DFT results

DD-RSH-CAM predicts that ZrSnSi2O8 [P2/c] (2 + 2 superlattice) has a median energy of the optical transitions of 13.02 eV.

HSE06 predicts that CuAgSc2S4 [P2221] (2 + 2 superlattice) has a median energy of the optical transitions of 6.149 eV.